DFT results

Calculations on NbNi2 (space group Cmcm) with MACE-MPA-0 (machine-learned potential) yield a ΔHf of -0.3 eV per atom. With DFT (r2SCAN), we obtain for lead dioxide (PbO2) (space group C2/m) a ΔHf of -0.9 eV per atom. In the lab, PbO2 (β, tetragonal, P42/mnm) shows a formation enthalpy of -276.6 kJ/mol (298 K).